DFT results

With r2SCAN+rVV10 with HSE06 band edges, we obtain for Fe3Si(110)/La2Zr2O7(110) (remark: this method failed a lab check: a barrier's change between two metals on one substrate) an electron barrier of 1.75 eV and a hole barrier of 3.80 eV.
With HSE, we obtain for As in place of Si at the interface of Pt2Si(001) on Si(001) (1.69×10¹⁴ per cm²) (remark: the contact is strongly strained; an idealized interface; the same calculation in r2SCAN failed its lab check) a segregation energy (from the interior of Si) of -0.30 eV, a segregation energy (from the interior of Pt2Si) of -1.45 eV and a partition energy (inside Pt2Si less inside Si) of 1.15 eV.
Calculations on the interface between Pt and diamond(110) with r²SCAN yield an interface energy of 3.79 J/m².
Calculations on the InxAl1−xP (x = 0.375)/GaAs1−xPx (x = 0.0625) heterojunction (substrate: GaAs(001)) with HSE06 + SOC yield an electron barrier from the first layer into the second of -0.006 eV, a hole barrier from the first layer into the second of -0.780 eV, a theoretical first layer's gap of 2.141 eV and a theoretical second layer's gap of 1.354 eV.
With r2SCAN+rVV10, we obtain for a film of Zn(0001) on ZrO2(001) (tetragonal zirconia structure) (remark: this method failed a lab check: a work of adhesion's change between two substrates) a work of separation of 0.47 J/m², a work of adhesion (at most twice the metal's surface energy) of 0.47 J/m² and a contact angle of 101 degrees.
Calculations on the SrSnO3/CaHfxTi1−xO3 (x = 0.75) heterojunction (substrate: SrSnO3(001)) with a dielectric-dependent hybrid + SOC yield a hole barrier from the first layer into the second of -0.395 eV, a theoretical first layer's gap of 4.281 eV and a theoretical second layer's gap of 4.912 eV.
With r2SCAN+rVV10 with HSE06 band edges, we obtain for a film of InGaAs2(112) [zincblende (110)] on AlInN2(100) [wurtzite (11-20)] a valence offset (film less substrate) of 1.28 eV and a conduction offset (film less substrate) of -0.68 eV.
Calculations on Cu2SiSe3(010) covered by HfW2(110) with r2SCAN+rVV10 (remark: this method failed a lab check: work of separation) yield a work of separation of 3.38 J/m².